tantalum heminitride (Ta2N) (P-3m1), free-standing 0.47 nm diameter [2-1-10] nanowire, 4 atoms per unit cell, composition Ta2N2 / r²SCAN / share of the bulk's bonds lost in the ideal cut (bonds of up to 2.61 Å) 33 % / share of undercoordinated atoms in the ideal cut 50 %